First-principles data

DFT-r2SCAN predicts that V2C (space group P-3m1) has an elastic constant (C11) of 467 GPa, an elastic constant (C12) of 147 GPa, an elastic constant (C13) of 108 GPa, an elastic constant (C33) of 471 GPa, an elastic constant (C44) of 57.6 GPa and an elastic constant (C14) of -42.0 GPa.

r2SCAN+rVV10 predicts that Tl4SClF (space group P21/m) has an electrons per atom (filled shells, Tl 6s) of 1.8, a band centre from the valence band top (filled shells, Tl 6s) of -4.43 eV, an electrons per atom (filled shells, Tl 6p) of 0.8, a band centre from the valence band top (filled shells, Tl 6p) of -3.38 eV, an electrons per atom (filled shells, S 3p) of 4.6 and a band centre from the valence band top (filled shells, S 3p) of -1.62 eV.